Calculated properties

Calculations on N vacancy in LiN3 [C2/m] (site 2d at 0 0.5 0.5, in equilibrium with the phases into which the crystal would decompose) with r²SCAN with HSE06 band edges yield a defect formation energy of the +1 charge state for E<sub>F</sub> at the valence band edge of -2.80 eV, a defect formation energy of the 0 charge state for E<sub>F</sub> at the valence band edge of 0.60 eV and a defect formation energy of the -1 charge state for E<sub>F</sub> at the valence band edge of 4.91 eV.
With r²SCAN with HSE06 band edges, we obtain for a Li<sub>Ca</sub> center in monoclinic Al<sub>2</sub>Ca<sub>4</sub>Si<sub>2</sub>O<sub>11</sub> [No. 5] (Wyck. 2a, frac. coords. 0 0 0) (remark: further charges may be stable) an unpaired electron count at charge 0 of 1 and an unpaired electron count at charge -1 of 0.00.
Calculations on the (001) surface of LaRh2P2 [P4/nmm] (ending in P over 2 Rh) with r²SCAN yield a work function of 4.83 eV.
With r²SCAN with HSE06 band edges, we obtain for a N<sub>S</sub> center in kesterite ZnAg<sub>2</sub>GeS<sub>4</sub> (in the growth environment that most promotes this defect) a formation energy with the Fermi level at midgap of 2.77 eV.
With r²SCAN with HSE06 band edges, we obtain for a F<sub>S</sub> center in spinel MgY<sub>2</sub>S<sub>4</sub> [No. 227] (in the growth environment that most promotes this defect) (remark: further charges may be stable) a formation energy with the Fermi level at midgap of -0.24 eV.
Calculations on double perovskite CaSr<sub>2</sub>TeO<sub>6</sub> with r²SCAN yield an energy above the convex hull of 0.0 meV per atom, a cohesive energy of 5.12 eV per atom, a mass density of 5.23 g/cm³ and a formation energy per atom including spin-orbit coupling of -2.610 eV per atom.
Calculations on Mg on Sc's site in Ni2Sc2O7 [Fd-3m] (in equilibrium with the phases into which the crystal would decompose) with r²SCAN with HSE06 band edges yield a formation energy with the Fermi level at midgap of 1.06 eV.
Calculations on a chemically disordered alloy of SrNb<sub>0.75</sub>Ge<sub>0.25</sub>O<sub>3</sub> [No. 221] with r²SCAN yield an enthalpy of formation of -2.92 eV per atom.
Calculations on the L12 Pd<sub>3</sub>Sc (100) surface [No. 221] (terminated by 2 Pd, with ScPd beneath and, on the other side, ScPd-terminated, with 2 Pd beneath) with r²SCAN yield an average surface energy of 1.79 J m-2 and a mean direction-averaged surface stress (tensile positive) of 1.6 N/m.
Calculations on a Mg<sub>Cu</sub> center in delafossite InCuO<sub>2</sub> [No. 166] with HSE yield an ε(+/0) − E<sub>v</sub> of 1.59 eV and an E<sub>c</sub> − ε(+/0) of 0.10 eV.
With HSE, we obtain for the (001) surface of MgZr2O5 [Cmcm] (ending in half a plane of MgO over O, from the bulk band edges) an electron affinity of 1.08 eV.
With DD-RSH-CAM, we obtain for an oxygen monovacancy in KZn2(BO3)Cl2 [R32, #155] (remark: further charges may be stable) an ε(2+/0) − E<sub>v</sub> of 4.59 eV and an E<sub>c</sub> − ε(2+/0) of 4.08 eV.
Calculations on the rhombohedral GaLiRb<sub>2</sub>F<sub>6</sub> (0001) surface [No. 166] (terminated by a half-occupied layer of Li, with Rb beneath, from the bulk band edges) with r²SCAN yield an IP of 7.42 eV.
Calculations on the orthorhombic Sn<sub>2</sub>Mg<sub>6</sub>Ge (013) surface [No. 71] (Mg-terminated, with 2 Mg beneath) with r²SCAN yield a shift of the outer Mg atoms toward the vacuum, relative to the slab midplane of -0.26 Å.
With HSE, we obtain for the tetragonal ZnBeSi<sub>2</sub>P<sub>4</sub> (101) surface [No. 82] (terminated by a half-occupied layer of Zn, with P beneath, from the bulk band edges) an electron affinity of 3.81 eV.
Calculations on Cl on S's site in ZrS3 [P21/m] (site 2e at 0.74 0.25 0.45) with r²SCAN+rVV10 with HSE06 band edges yield an ε(+/0) − E<sub>v</sub> of 1.86 eV and an E<sub>c</sub> − ε(+/0) of 0.12 eV.